Computed values

At the HSE06 on r2SCAN geometries level, an In atom (with a share of the trapped electrons; neighbours O at 2.13, 2.14 and 2.15 Å; nearest metal Ga at 2.64 Å; 2.62 Å from the defect) at interstitial H (charge -1; as a hydroxyl; nearest metals Zn at 2.5 Å, Ga at 2.5 Å, In at 2.6 Å, In at 2.7 Å and Zn at 3.0 Å) in reduced-density amorphous InGaZnO4 (ρ = 5.24 g cm⁻³) (remark: such values missed their lab check, which had only other elements; a learned potential made the glass; metals trap two of the electrons, and in HSE06 such forms are almost never as stable as charge +1; includes a lasting rearrangement of the glass; the sign means little, as η is near 1) shows a quadrupole coupling C_Q of ¹¹⁵In of 272 MHz and a field-gradient asymmetry η of 0.95.